DFT results

| Crystal | Functional | Remark | Result |
|---|---|---|---|
| Cl grain-boundary diffusion in fcc Ir along the Σ5 (210)[001] symmetric tilt boundary | DFT-PBEsol | the same calculation in r2SCAN missed its lab check | E(substitutional Cl) − E(most stable Cl state there) 0.06 eV; energy of the Cl_Ir–v_Ir pair above the most favourable Cl configuration there 0.00 eV; E(Cl interstitial or interstitialcy) − E(most stable Cl state there) 0.98 eV |
| Cl diffusion along the Σ5 (001) twist grain boundary in bcc Mo | DFT-PBEsol | the same calculation in r2SCAN missed its lab check | E(substitutional Cl) − E(most stable Cl state there) 0.22 eV; energy of the Cl_Mo–v_Mo pair above the most favourable Cl configuration there 1.05 eV; E(Cl interstitial or interstitialcy) − E(most stable Cl state there) 0.00 eV |